{"compound": "HfRu2Zn", "space_group": "P4/mmm", "method": "r2SCAN", "nearest neighbours (Hf–Ru) [Å]": 2.70, "nearest neighbours (Ru–Zn) [Å]": 2.70}
{"compound": "CsAu(SeO4)2", "space_group": "C2/m", "method": "r2SCAN", "nearest neighbours (Se–O) [Å]": 1.61, "nearest neighbours (Au–O) [Å]": 2.00, "nearest neighbours (Cs–O) [Å]": 3.12}
{"compound": "Mg2Cu2Si", "space_group": "C2/c", "method": "r2SCAN", "nearest neighbours (Cu–Si) [Å]": 2.37, "nearest neighbours (Mg–Cu) [Å]": 2.71}
{"compound": "magnesium oxide", "space_group": "P6_3mc", "method": "r2SCAN", "nearest neighbours (Mg–O) [Å]": 1.97}
{"compound": "Li2Ag2MgF6", "space_group": "C2/m", "method": "r2SCAN", "nearest neighbours (Mg–F) [Å]": 1.97, "nearest neighbours (Li–F) [Å]": 2.00, "nearest neighbours (Ag–F) [Å]": 2.41}
{"compound": "Ba3Ga2NbO9", "space_group": "P-3m1", "method": "r2SCAN", "nearest neighbours (Nb–O) [Å]": 2.00, "nearest neighbours (Ga–O) [Å]": 2.01, "nearest neighbours (Ba–O) [Å]": 2.82}
{"compound": "La6GaAl2", "space_group": "Immm", "method": "r2SCAN", "nearest neighbours (Al–Al) [Å]": 2.62, "nearest neighbours (La–Al) [Å]": 3.16, "nearest neighbours (La–Ga) [Å]": 3.25}
{"compound": "SrAgZn", "space_group": "P-6m2", "method": "r2SCAN", "nearest neighbours (Ag–Zn) [Å]": 2.65, "nearest neighbours (Sr–Ag) [Å]": 3.40}
{"compound": "PdAuGa2", "space_group": "P2_1/m", "method": "r2SCAN", "nearest neighbours (Pd–Ga) [Å]": 2.60, "nearest neighbours (Au–Ga) [Å]": 2.64}
{"compound": "La4Cu2Ag5", "space_group": "P2/m", "method": "r2SCAN", "nearest neighbours (Cu–Cu) [Å]": 2.41, "nearest neighbours (Cu–Ag) [Å]": 2.68, "nearest neighbours (Ag–Ag) [Å]": 2.84, "nearest neighbours (La–Cu) [Å]": 3.08}
{"compound": "KAsTeO6", "space_group": "P312", "method": "r2SCAN", "nearest neighbours (As–O) [Å]": 1.85, "nearest neighbours (Te–O) [Å]": 1.94, "nearest neighbours (K–O) [Å]": 2.74}
{"compound": "La3Ag2Ga", "space_group": "P-3m1", "method": "r2SCAN", "nearest neighbours (La–Ga) [Å]": 3.26, "nearest neighbours (La–Ag) [Å]": 3.27}
{"compound": "LaNi4Cu8", "space_group": "I4/mmm", "method": "r2SCAN", "nearest neighbours (Ni–Ni) [Å]": 2.39, "nearest neighbours (Ni–Cu) [Å]": 2.41, "nearest neighbours (Cu–Cu) [Å]": 2.44, "nearest neighbours (La–Cu) [Å]": 2.96}
{"compound": "C3H7NO2", "space_group": "Pna2_1", "method": "r2SCAN+rVV10", "nearest neighbours (H–N) [Å]": 1.03, "nearest neighbours (C–H) [Å]": 1.09, "nearest neighbours (C–O) [Å]": 1.25}
{"compound": "ordered In0.5Al0.5S", "space_group": "C2/c", "method": "r2SCAN+rVV10", "nearest neighbours (Al–S) [Å]": 2.25, "nearest neighbours (In–S) [Å]": 2.94}
{"compound": "Rb2FePu3O12", "space_group": "C2/m", "method": "r2SCAN", "nearest neighbours (Pu–O) [Å]": 1.88, "nearest neighbours (Fe–O) [Å]": 1.91, "nearest neighbours (Rb–O) [Å]": 3.23}